Calculated properties

compound, space group, system, theory, remark, e²qQ/h for ⁶⁹Ga [MHz], atomic spin population (Voronoi partitioning) [electrons]
wurtzite GaN, P63mc, "Na on Ga's site, charge +1, spin 3/2, about C3v symmetry, nucleus: Ga with 4 N at 1.91 to 1.96 Å, 3.35 Å from the atom with the most spin, mean of 3 alike", r2SCAN on HSE06 geometries, -, -10.0, -0.003
β-gallium oxide, "C2/m, No. 12", "P replacing O (PO), charge 0, spin 1/2, on the O site with 3 Ga at a mean 1.91 Å, about Cs symmetry, nucleus: Ga with 4 O at 1.84 to 1.87 Å, 3.06 Å from the atom with the most spin, mean of 2 alike", PBEsol on HSE06 geometries, this charge is never the stable one, 18.1, 0.011